According to r2SCAN, the (111) surface plane of L12 NaPb3 (11.2 Å film) (remark: doubtful) has a density of states within about 0.2 eV of the Fermi level of 0.448 states/eV per atom.